DFT results

- PtSi (space group No. 62), free-standing [001] NW (diameter 0.76 nm), 18 atoms per repeat, as Pt9Si9: PBEsol on rescaled r2SCAN geometries (remark: this method missed its lab check on elements' work functions; partly reconstructed from the ideal cut; counted from a Fermi level inside its gap) electron work function 4.71 eV
- pseudomorphic Zr/TiC(100) with a clean substrate surface, 3 monolayers: r2SCAN+rVV10 work function, φ 4.11 eV, shortest distance between the first layer and substrate C atoms 2.30 Å, Bader charge per atom in the first layer 0.33 e, magnitude of the Hirshfeld spin moment per top-layer atom 0.60 μB, d-band center of the topmost atomic layer (E_F = 0) 1.53 eV
- adsorbed SiCl on the (321) surface of molybdenum, 1.11 nm² cell: rev-vdW-DF2 (remark: at best metastable in rev-vdW-DF2) φ (coverage 0.9 nm⁻²) 4.78 eV, average net Bader charge on each adsorbate at 0.9 nm^-2 -0.47 e, φ (coverage 2.7 nm⁻²) 5.22 eV, average net Bader charge on each adsorbate at 2.7 nm^-2 -0.45 e, φ (coverage 3.6 nm⁻²) 5.18 eV, average net Bader charge on each adsorbate at 3.6 nm^-2 -0.49 e
- one Sc atom on a free-standing graphene monolayer with a divacancy and 4 substitutional O at its rim, where it lands, in a periodic sheet of 70 atoms: r2SCAN+rVV10 work function on the side with the atom 3.64 eV